DFT results

orthorhombic Ti4PdCu (Cmmm) by r²SCAN → ⟨q_Bader⟩(Pd) -1.51 e, ⟨q_Bader⟩(Cu) -0.94 e
tetragonal Ti3Si (I4/mmm) by r²SCAN → ratio of absorption cross-section to particle volume for a small sphere suspended in water at wavelengths of 400 to 700 nm 14 μm²/μm³, ratio of absorption cross-section to particle volume for a small sphere suspended in water at wavelengths of 700 to 1350 nm 5.2 μm²/μm³
tetragonal CuAlGeS4 (I-4) by HSE → calculated bandgap 2.97 eV
tetragonal Sc4HfAl5 (P4/mmm) by r²SCAN → ΔHf -0.46 eV atom⁻¹
tetragonal RaCrS2 (P4/nmm) by r2SCAN+rVV10 → calculated electronic band gap Eg with SOC included 0.00 eV
rhombohedral Hf2BTe (R-3m) by r²SCAN → calculated bandgap 0.00 eV
orthorhombic CaMg5Pd2 (Immm) by r²SCAN → electric field gradient Vzz at Ca 3.00 ×10²¹ V/m², asymmetry parameter η of the Ca EFG tensor 0.07, abs(CQ) for Ca 2.96 MHz, max. NQR freq. (Ca) 0.634 MHz, electric field gradient Vzz at Pd -1.80 ×10²¹ V/m², asymmetry parameter η of the Pd EFG tensor 0.36
monoclinic C14H16Cl2N4O4 (C2/c) by r2SCAN+rVV10 → minimum hydrogen–nitrogen bond distance d_min 1.03 Å, minimum carbon–hydrogen bond distance d_min 1.08 Å, minimum carbon–oxygen bond distance d_min 1.21 Å, minimum carbon–nitrogen bond distance d_min 1.33 Å, minimum hydrogen–chlorine bond distance d_min 1.98 Å
Sr3Ag3Ga8 (Immm) by r²SCAN → CIE 1976 lightness 81, a* 1, CIE b* -1, C* (CIELAB color) 2
tetragonal Ti4In3Al (P4/mmm) by r²SCAN → shear modulus 64.3 GPa, Young's modulus (Y) 160 GPa, Poisson's ratio ν 0.24, ρ_calc 6.36 g/cm3, bulk modulus 102 GPa, AU 0.47
CsCo2SbBr8 (R-3) by r2SCAN+U+rVV10 shifted to the HSE06 gap → n(0) 2.07, electronic part of the relative permittivity (εel) 4.27, n at 589 nm 2.18, double refraction at long wavelengths 0.019, optical birefringence at 589 nm 0.027, reciprocal dispersive power 12
hexagonal CaLa5Ga3 (P6_3/mcm) by r²SCAN → imaginary part of the dielectric constant due to interband transitions at 3 eV 9.7, imaginary part of the dielectric constant due to interband transitions at 5 eV 5.9